Computed values

Task: estimate the optB88-vdW result for Sc substituting for Ti in Ca4TiN4 in P-1 (1 in 4) (remark: doubtful: the moment doesn't fit the electron count, so bands are partly filled on this k-mesh).
Answer: cell spin magnetic moment 0.768 μ_B and maximum local spin moment 0.151 μ_B

Q: What does r²SCAN give for P substituting for Se (6-fold site) in SrYAuSe3 in Cmcm (1 in 18) (remark: doubtful)?
A: The cell spin magnetic moment is 0.000 μ_B and the maximum local spin moment is 0.000 μ_B.

Q: What does PBEsol+U give for Pb_Ti in ilmenite NiTiO3 in R-3, rhombohedral (1 in every 8 substituted) (remark: not the ground state)?
A: The cell spin magnetic moment is 16 μ_B and the maximum local spin moment is 1.755 μ_B.

Q: What does r²SCAN give for Nb_Sn in ordered chalcopyrite ZnSnP2 (1 in every 8 substituted)?
A: The cell spin magnetic moment is 1 μ_B and the maximum local spin moment is 0.629 μ_B.

Q: What does PBEsol+U give for V_Cu⁰ in KMgCuS2 in P2/c, monoclinic (40-atom simulation cell)?
A: The cell spin magnetic moment is 0.999 μ_B and the maximum local spin moment is 0.265 μ_B.

Task: estimate the HSEsol result for Mn substituting for S (site 1 of 3) in ZrS3 in P21/m (1 in 24) (remark: doubtful).
Answer: cell spin magnetic moment 5 μ_B

Q: What does r²SCAN give for Ti_Hg in wurtz-stannite Cu2HgSiSe4 (1 in every 4 substituted)?
A: The cell spin magnetic moment is 1.926 μ_B and the maximum local spin moment is 1.535 μ_B.

Task: estimate the GGA-PBEsol result for Ge_P in FePO4 in C2, monoclinic (1 in every 4 substituted) (remark: doubtful).
Answer: cell spin magnetic moment 0.113 μ_B and maximum local spin moment 3.633 μ_B

Q: What does r2SCAN+D3(BJ) give for Hf_Bi (site 2 of 2) in Y3BiO7 in P-1, triclinic (1 in every 4 substituted)?
A: The cell spin magnetic moment is 1 μ_B and the maximum local spin moment is 0.446 μ_B.

Q: What does HSE06+D3(BJ) give for P substituting for S (site 1 of 3) in HfPt2S3Se3 in P3m1 (1 in 12) (remark: doubtful)?
A: The cell spin magnetic moment is 0.500 μ_B and the maximum local spin moment is 0.073 μ_B.

Task: estimate the optB86b-vdW result for Ru_Nb in monoclinic AlNbO4 in C2/m, monoclinic (1 in every 6 substituted).
Answer: cell spin magnetic moment 3 μ_B and maximum local spin moment 1.767 μ_B

Task: estimate the r²SCAN result for V_Br⁰ in Cs2TeCl4Br2 in I4/mmm, tetragonal (36-atom simulation cell).
Answer: cell spin magnetic moment 1 μ_B and maximum local spin moment 0.336 μ_B